When a Ga atom (bonded to 4 O; 2.35 Å from the defect) at interstitial H (charge +1; as a hydroxyl; nearest metals Ga at 2.3 Å, Ga at 2.6 Å, In at 2.7 Å, Ga at 2.9 Å and Ga at 3.1 Å) in low-density amorphous InGaZnO<sub>4</sub> (4.75 g/cm³) is calculated with HSE06 on r²SCAN geometries (remark: such values missed their lab check; a learned potential made the glass; includes a lasting rearrangement of the glass), the ⁷¹Ga C_Q is 16.9 MHz.